First-principles data

## ZnPdPtCo in Pmm2, +1% equibiaxial strain in (100)
DFT-PBE results
longest Pd bond length in the first coordination shell: 2.879 Å
lattice strain perpendicular to the (100) planes: -0.725 %

## Pb$_5$Se$_3$Te$_2$ in C2/m, +1% equibiaxial strain in (001)
DFT-PBEsol results
lattice constant a: 14.78 Å
unit cell dimension b: 4.457 Å
lattice parameter c: 10.69 Å
calculated density: 8.267 g/cm^3
average nearest-neighbor distance: 3.089 Å
shortest Se–X distance (X in the first shell): 3.041 Å

## ZnBeS$_2$ in P$\bar{6}$m2
MACE-MPA-0 (machine-learned potential) results
mean atomic volume: 17.8 Å3/atom

## Ga$_2$InNAs$_2$ in P3m1
DFT-PBE results
electronic density of states near the Fermi level (within about 0.2 eV): 0.130 states/eV per atom